Calculated properties

formula  symmetry  case  theory  remark  result
alpha-Al2O3  R-3c  Ca_Al–Si_Al center, charge +1, spin 1/2, about C1 symmetry, nucleus: O with 3 Al at 1.86 to 1.94 Å, 1 O at 2.12 Å and 1 Ca at 2.13 Å, 2.12 Å from the atom with the most spin  HSE06  -  ¹⁷O hyperfine coupling (Axx + Ayy + Azz)/3 -71.0 MHz; uniaxial hyperfine constant b of the oxygen-17 nucleus (A∥ = a + 2b) -70.9 MHz; e²qQ/h for ¹⁷O -6.46 MHz; η_EFG 0.28; spin density integrated over the atom's Voronoi cell 0.422 electrons; s-orbital spin population in the atom's PAW sphere 0.011 electrons
Rh  Fm-3m  vacancy-mediated migration of beryllium, substitutional on the Rh site, paired with V_Rh  RPBE on r2SCAN geometries  the same calculation in r2SCAN missed its lab check on differences between solutes  intrinsic diffusion activation energy (equilibrium vacancies) 2.80 eV; Q at fixed vacancy concentration 1.05 eV
monoclinic ZrO2  P21/c  S_O, charge state +1, total spin 1/2, O site with CN = 3 (avg. O–Zr 2.09 Å), point group ≈ C1  r2SCAN on HSE06 geometries  this charge is never the stable one  sum of O atomic spin populations 0.45 electrons; sum of S atomic spin populations 0.53 electrons; sum of Zr atomic spin populations 0.02 electrons
a-In-Ga-O (cation ratio In:Ga = 3:1)  -  In atom (bonded to 6 O at 2.10 to 2.27 Å), defect-free, melt-quenched sample 7  HSE06 on r2SCAN geometries  such values missed their lab check, which had only other elements; a learned potential made the glass; the sign means little, as η is near 1  ¹¹⁵In nuclear quadrupole coupling constant (C_Q) -178 MHz
β-Si3N4(0001) with respective NH2 and NH surface densities of 6.0 and 6.0 nm⁻²  -  reaction Si-N-H* + TaCl5 → Si-N-TaCl4* + HCl (next cycle's ligand exchange; following N-H* + SiCl4 → N-SiCl3* + HCl and then N-SiCl3* + NH3 → N-SiCl2(NH2)* + HCl and then N-SiCl2(NH2)* + NH3 → N-SiCl(NH2)2* + HCl and then N-SiCl(NH2)2* + NH3 → N-Si(NH2)3* + HCl; the grafted Si is bonded to one NH of the surface), slab area 1.50 nm² per cell  r2SCAN+rVV10  -  outward dipole moment change Δμ per cell after the reaction step, relative to the surface before it, excluding any gas-phase product -1.08 e Å
a-In-Ga-O (cation ratio In:Ga = 1:1)  -  O atom (bonded to 2 In and 1 Ga; to 3 In and 1 Ga without the defect; 2.91 Å from the defect) at an O vacancy holding one H (charge -1; as H on metal; the missing O was bonded to 2 In and 1 Ga; nearest metals Ga at 1.9 Å, In at 2.3 Å, In at 2.5 Å, In at 3.6 Å and Ga at 3.7 Å)  r²SCAN  not checked against measurements; a learned potential made the glass; it may ionize in a larger cell; metals trap two of the electrons, and in HSE06 such forms are almost never as stable as charge +1; without the cell's charged background, about 0.2 eV higher per unit of positive charge; with the core hole its sign may differ  O 1s XPS binding energy shift (initial-state approximation) referenced to the mean of all O sites in the defect-free film 0.27 eV; change in the atom's initial-state O 1s binding energy on introducing the defect -0.30 eV
alpha-cristobalite SiO2 (101) surface carrying 4.9 × 10¹⁴ single silanols/cm²  -  band of the symmetric Si-C stretch of CH3 bonded to Si (mixed with the symmetric Si-O stretch of O bonded to two Si; motion of the slab's own bonds; one mode per cell) at the reacting site after the step O-H* + SiMe3(NC4H8) → O-SiMe2(NC4H8)* + CH4, supercell cross-section 1.6 nm²  rev-vdW-DF2  such values missed their lab check in r2SCAN+rVV10; the product may have lower forms; less sure, as it couples to atoms that were held  harm. freq. 618 cm^-1
sinoite (Si2N2O)  -  C_N–P_Si center, charge -1, spin 1/2, about C1 symmetry, nucleus: Si with 1 O at 1.63 Å and 3 N at 1.71 to 1.74 Å, 3.0 Å from the atom with the most spin  r2SCAN on HSE06 geometries  this charge is never the stable one; the isotropic part lacks core polarization  isotropic ²⁹Si hyperfine parameter A_iso -28.4 MHz; anisotropic HF interaction constant b for ²⁹Si (defined by A∥ = a + 2b) -1.99 MHz
short-circuited Ir/o-Hf0.5Zr0.5O2/Ir heterostructure (polar Pca2_1 phase, all layers (111)-oriented)  -  6 cation planes thick, ordered alloy, fcc Ir strained to fit the film, abrupt single-domain model, polarization counted from cubic fluorite, with 1/2 F added for each outermost cation at its top interface, polarized away from the top interface  PBEsol on r2SCAN+rVV10 geometries  the same calculation in HSE06 missed its lab check  Φn (P pointing away from the interface) 2.04 eV; Φn (P pointing toward the interface) 2.01 eV; EF − EV at the interface that the polarisation points away from 1.97 eV; hole Schottky barrier height with polarization pointing toward the interface 2.00 eV
Si(001) surface covered with SiO2  -  Si dangling bond (backed by three Si, a centre of the Pb family) near the interface, 0.9 Å into the Si from interface 1, total charge 0, reaction: Si-F + H2O → Si-OH + HF  RPBE  one path at one site in one model; the reactants have a lower arrangement; not checked against measurements  relative energy of the initial configuration (zero: neutral passivated defect alone + gaseous H2O) 0.97 eV
aqueous half-reaction [WOF5(OH)]²⁻ + H⁺ + e⁻ ⇌ [WOF5]²⁻ + H2O  -  -  LC-ωPBE-D3(BJ)/SMD//B3LYP-D4 with no outer waters  the same calculation in ωB97M-V/SMD missed its lab check; the method's mean absolute error on like measurements is 0.44 V  E° vs SHE 0.57 V
(1,5-cyclooctadiene)(ethylcyclopentadienyl)iridium adsorbed on bare Ir(111)  -  molecularly adsorbed at 0.63 per nm²  vdW-DF2  partly dissociated, with a bond stretched by over 18%  nearest adsorbate Ir–surface Ir bond distance 2.71 Å